Calculated properties

CrB-type YGe (Cmcm, #63), r2SCAN-relaxed structure, c < a < b
functional: r²SCAN + Boltzmann transport with a constant mean free path
remark: this method missed its lab check; a component's sign depends on the scattering that is assumed; so anisotropic that a polycrystal's value can lie far from the mean
ordinary low-field Hall coefficient RH for B ∥ a at 295 K (negative for electrons): -0.101 ×10⁻¹⁰ m³/C
normal Hall coefficient at 295 K (low field along b, negative for n-type conduction): 1.99 ×10⁻¹⁰ m³/C
weak-field ordinary Hall constant at 295 K for a c-axis field (positive if hole-like): 5.42 ×10⁻¹⁰ m³/C
direction-averaged ordinary low-field Hall coefficient RH at 295 K (negative for electrons): 2.44 ×10⁻¹⁰ m³/C

NiSbSe (P213), r2SCAN structure
functional: HSE06 + Boltzmann transport with a constant mean free path
remark: the same calculation in r2SCAN missed its lab check; the mean Hall coefficient's sign depends on the scattering that is assumed
ordinary Hall coefficient for ωcτ ≪ 1 at 295 K (RH < 0 for electrons): 4.55 ×10⁻¹⁰ m³/C

strontium nickel phosphide SrNi2P4 (Fddd, #70), relaxed using the r2SCAN functional, a the shortest axis and c the longest
functional: LAK + Boltzmann transport with a constant relaxation time
remark: the same calculation in r2SCAN missed its lab check on Hall coefficients for a constant mean free path
ordinary low-field Hall coefficient RH for B ∥ a at 295 K (negative for electrons): 0.652 ×10⁻¹⁰ m³/C
normal Hall coefficient at 295 K (low field along b, negative for n-type conduction): -6.60 ×10⁻¹⁰ m³/C
weak-field ordinary Hall constant at 295 K for a c-axis field (positive if hole-like): 5.03 ×10⁻¹⁰ m³/C
direction-averaged ordinary low-field Hall coefficient RH at 295 K (negative for electrons): -0.306 ×10⁻¹⁰ m³/C

ZrPtGa (P-62c), r2SCAN structure
functional: HSE06 + Boltzmann transport with a constant mean free path
remark: the same calculation in r2SCAN missed its lab check; so anisotropic that a polycrystal's value can lie far from the mean
ordinary low-field Hall coefficient RH for B ∥ a at 295 K (negative for electrons): -6.25 ×10⁻¹⁰ m³/C
weak-field ordinary Hall constant at 295 K for a c-axis field (positive if hole-like): -25.1 ×10⁻¹⁰ m³/C
direction-averaged ordinary low-field Hall coefficient RH at 295 K (negative for electrons): -12.5 ×10⁻¹⁰ m³/C

intermetallic ZrCu4Ag (F-43m, #216), after r2SCAN structural relaxation
functional: HSE06 + Boltzmann transport with a constant mean free path
remark: the same calculation in r2SCAN missed its lab check; the mean Hall coefficient's sign depends on the scattering that is assumed
ordinary Hall coefficient for ωcτ ≪ 1 at 295 K (RH < 0 for electrons): -1.80 ×10⁻¹⁰ m³/C

intermetallic Ca2Pd2Ag (Immm, #71), relaxed using the r2SCAN functional, a the shortest axis and c the longest
functional: HSE06 + Boltzmann transport with a constant mean free path
remark: the same calculation in r2SCAN missed its lab check
ordinary low-field Hall coefficient RH for B ∥ a at 295 K (negative for electrons): -2.68 ×10⁻¹⁰ m³/C
normal Hall coefficient at 295 K (low field along b, negative for n-type conduction): -4.34 ×10⁻¹⁰ m³/C
weak-field ordinary Hall constant at 295 K for a c-axis field (positive if hole-like): -2.10 ×10⁻¹⁰ m³/C
direction-averaged ordinary low-field Hall coefficient RH at 295 K (negative for electrons): -3.04 ×10⁻¹⁰ m³/C

lithium lanthanum tantalum oxide Li2LaTa2O7 (I4/mmm, #139), after r2SCAN structural relaxation
functional: PBEsol + Boltzmann transport with a constant mean free path
remark: the same calculation in r2SCAN missed its lab check; the mean Hall coefficient's sign depends on the scattering that is assumed; so anisotropic that a polycrystal's value can lie far from the mean; numerically unsure, as it hardly conducts in one direction
ordinary low-field Hall coefficient RH for B ∥ a at 295 K (negative for electrons): -4.80 ×10⁻¹⁰ m³/C
weak-field ordinary Hall constant at 295 K for a c-axis field (positive if hole-like): -8.91 ×10⁻¹⁰ m³/C
direction-averaged ordinary low-field Hall coefficient RH at 295 K (negative for electrons): -6.17 ×10⁻¹⁰ m³/C

intermetallic Hf9Ni11 (I4/m, #87), after r2SCAN structural relaxation
functional: HSE06 + Boltzmann transport with a constant mean free path
remark: the same calculation in r2SCAN missed its lab check
ordinary low-field Hall coefficient RH for B ∥ a at 295 K (negative for electrons): 4.51 ×10⁻¹⁰ m³/C
weak-field ordinary Hall constant at 295 K for a c-axis field (positive if hole-like): 10.3 ×10⁻¹⁰ m³/C
direction-averaged ordinary low-field Hall coefficient RH at 295 K (negative for electrons): 6.45 ×10⁻¹⁰ m³/C

intermetallic TaIr (Pmma, #51), r2SCAN-relaxed structure, b < c < a
functional: r²SCAN with spin–orbit coupling + Boltzmann transport with a constant mean free path
remark: the same calculation in r2SCAN missed its lab check; a component's sign depends on the scattering that is assumed
ordinary low-field Hall coefficient RH for B ∥ a at 295 K (negative for electrons): -0.252 ×10⁻¹⁰ m³/C
normal Hall coefficient at 295 K (low field along b, negative for n-type conduction): 0.038 ×10⁻¹⁰ m³/C
weak-field ordinary Hall constant at 295 K for a c-axis field (positive if hole-like): 0.399 ×10⁻¹⁰ m³/C
direction-averaged ordinary low-field Hall coefficient RH at 295 K (negative for electrons): 0.062 ×10⁻¹⁰ m³/C

Pd2Al (Pnma), r2SCAN structure, axes b < a < c
functional: LAK + Boltzmann transport with a constant mean free path
remark: the same calculation in r2SCAN missed its lab check; the mean Hall coefficient's sign depends on the scattering that is assumed
ordinary low-field Hall coefficient RH for B ∥ a at 295 K (negative for electrons): 0.812 ×10⁻¹⁰ m³/C
normal Hall coefficient at 295 K (low field along b, negative for n-type conduction): -2.08 ×10⁻¹⁰ m³/C
weak-field ordinary Hall constant at 295 K for a c-axis field (positive if hole-like): 0.171 ×10⁻¹⁰ m³/C
direction-averaged ordinary low-field Hall coefficient RH at 295 K (negative for electrons): -0.365 ×10⁻¹⁰ m³/C

D022 NbPd3
functional: RPBE + Boltzmann transport with electron-phonon scattering
remark: the same calculation in r2SCAN missed its lab check on Hall coefficients for a constant mean free path
ordinary low-field Hall coefficient RH for B ∥ a at 295 K (negative for electrons): 4.36 ×10⁻¹⁰ m³/C
weak-field ordinary Hall constant at 295 K for a c-axis field (positive if hole-like): 4.57 ×10⁻¹⁰ m³/C
direction-averaged ordinary low-field Hall coefficient RH at 295 K (negative for electrons): 4.43 ×10⁻¹⁰ m³/C
lattice-scattering-limited Hall mobility at 295 K based on averages over directions: 30 cm2/V·s

CrB-type SrGe, cell edges c, a, b in order of increasing length
functional: r²SCAN + Boltzmann transport with electron-phonon scattering
remark: this method missed its lab check on Hall coefficients for a constant mean free path; so anisotropic that a polycrystal's value can lie far from the mean
ordinary low-field Hall coefficient RH for B ∥ a at 295 K (negative for electrons): -12.3 ×10⁻¹⁰ m³/C
normal Hall coefficient at 295 K (low field along b, negative for n-type conduction): 11.5 ×10⁻¹⁰ m³/C
weak-field ordinary Hall constant at 295 K for a c-axis field (positive if hole-like): -15.3 ×10⁻¹⁰ m³/C
direction-averaged ordinary low-field Hall coefficient RH at 295 K (negative for electrons): -5.37 ×10⁻¹⁰ m³/C
lattice-scattering-limited Hall mobility at 295 K based on averages over directions: 15 cm2/V·s

intermetallic LaRhIn5 (P4/mmm, #123), after r2SCAN structural relaxation
functional: r²SCAN with spin–orbit coupling + Boltzmann transport with a constant mean free path
remark: the same calculation in r2SCAN missed its lab check
ordinary low-field Hall coefficient RH for B ∥ a at 295 K (negative for electrons): 2.70 ×10⁻¹⁰ m³/C
weak-field ordinary Hall constant at 295 K for a c-axis field (positive if hole-like): -4.68 ×10⁻¹⁰ m³/C
direction-averaged ordinary low-field Hall coefficient RH at 295 K (negative for electrons): 0.240 ×10⁻¹⁰ m³/C

titanium osmium phosphide TiOsP (P-62m, #189), after r2SCAN structural relaxation
functional: r²SCAN + Boltzmann transport with a constant relaxation time
remark: this method missed its lab check on Hall coefficients for a constant mean free path; a component's sign depends on the scattering that is assumed; so anisotropic that a polycrystal's value can lie far from the mean
ordinary low-field Hall coefficient RH for B ∥ a at 295 K (negative for electrons): -1.11 ×10⁻¹⁰ m³/C
weak-field ordinary Hall constant at 295 K for a c-axis field (positive if hole-like): 8.12 ×10⁻¹⁰ m³/C
direction-averaged ordinary low-field Hall coefficient RH at 295 K (negative for electrons): 1.96 ×10⁻¹⁰ m³/C

lanthanum nickel carbide LaNiC2 (Amm2, #38), relaxed using the r2SCAN functional, a the shortest axis and c the longest
functional: r²SCAN + Boltzmann transport with a constant relaxation time
remark: this method missed its lab check on Hall coefficients for a constant mean free path; a component's sign depends on the scattering that is assumed; so anisotropic that a polycrystal's value can lie far from the mean
ordinary low-field Hall coefficient RH for B ∥ a at 295 K (negative for electrons): 5.15 ×10⁻¹⁰ m³/C
normal Hall coefficient at 295 K (low field along b, negative for n-type conduction): -0.225 ×10⁻¹⁰ m³/C
weak-field ordinary Hall constant at 295 K for a c-axis field (positive if hole-like): -0.681 ×10⁻¹⁰ m³/C
direction-averaged ordinary low-field Hall coefficient RH at 295 K (negative for electrons): 1.41 ×10⁻¹⁰ m³/C

filled skutterudite BaRu4Sb12, after r2SCAN structural relaxation
functional: PBEsol + Boltzmann transport with a constant relaxation time
remark: the same calculation in r2SCAN missed its lab check on Hall coefficients for a constant mean free path; the mean Hall coefficient's sign depends on the scattering that is assumed
ordinary Hall coefficient for ωcτ ≪ 1 at 295 K (RH < 0 for electrons): -1.00 ×10⁻¹⁰ m³/C